First-principles data

Formula & Symmetry & Theory & Result \\
\hline
CaIn₂SnO₆ & R3 & r2SCAN & single-crystal elastic constant C15 8.9 GPa \\
MgZn2S3 & Imm2 & r2SCAN & single-crystal elastic constant C11 120 GPa; single-crystal elastic constant C12 34.6 GPa; single-crystal elastic constant C13 58.7 GPa; single-crystal elastic constant C22 120 GPa; single-crystal elastic constant C23 61.2 GPa; single-crystal elastic constant C33 95.6 GPa \\
GaPO2S2 & C2 & r2SCAN & single-crystal elastic constant C11 49.8 GPa; single-crystal elastic constant C12 33.9 GPa; single-crystal elastic constant C13 7.7 GPa; single-crystal elastic constant C22 66.1 GPa; single-crystal elastic constant C23 20.6 GPa; single-crystal elastic constant C33 59.6 GPa \\
BaAg2HfSe4 & I222 & r2SCAN+rVV10 and r2SCAN & single-crystal elastic constant C44 9.9 GPa; single-crystal elastic constant C55 6.2 GPa; single-crystal elastic constant C66 17.4 GPa \\
ordered Cd₀.₂Zn₀.₈Te & P3m1 & r2SCAN+rVV10 and r2SCAN & single-crystal elastic constant C11 78.8 GPa; single-crystal elastic constant C12 37.0 GPa; single-crystal elastic constant C13 28.6 GPa; single-crystal elastic constant C33 100 GPa; single-crystal elastic constant C44 17.1 GPa; single-crystal elastic constant C14 0.0 GPa \\
Lu₁₅YO₂₄ & C2 & r2SCAN & single-crystal elastic constant C46 -0.1 GPa \\
Li₂ZnGeO₄ & Pc & r2SCAN & single-crystal elastic constant C46 1.0 GPa \\
C2H9Ag2N2S3Sb & Pc & r2SCAN+rVV10 and r2SCAN & single-crystal elastic constant C44 9.3 GPa; single-crystal elastic constant C55 13.6 GPa; single-crystal elastic constant C66 9.3 GPa; single-crystal elastic constant C15 -0.7 GPa; single-crystal elastic constant C25 0.1 GPa; single-crystal elastic constant C35 2.4 GPa \\
Ag₂MnGeS₄ & I-4 & r2SCAN and HSE06 & single-crystal elastic constant C16 -0.1 GPa \\
CoMnO4 & Pmc21 & r2SCAN+U+rVV10 and HSE06 & single-crystal elastic constant C11 356 GPa; single-crystal elastic constant C12 83.9 GPa; single-crystal elastic constant C13 21.8 GPa; single-crystal elastic constant C22 346 GPa; single-crystal elastic constant C23 20.9 GPa; single-crystal elastic constant C33 48.3 GPa \\
NaCaSiO₃(OH) & P2₁ & r2SCAN & single-crystal elastic constant C11 129 GPa; single-crystal elastic constant C12 67.9 GPa; single-crystal elastic constant C13 59.8 GPa; single-crystal elastic constant C22 154 GPa; single-crystal elastic constant C23 54.6 GPa; single-crystal elastic constant C33 149 GPa \\
Cu₆TaVS₈ & P-4m2 & r2SCAN & single-crystal elastic constant C11 78.9 GPa; single-crystal elastic constant C12 37.3 GPa; single-crystal elastic constant C13 17.2 GPa; single-crystal elastic constant C33 99.2 GPa; single-crystal elastic constant C44 20.7 GPa; single-crystal elastic constant C66 40.9 GPa \\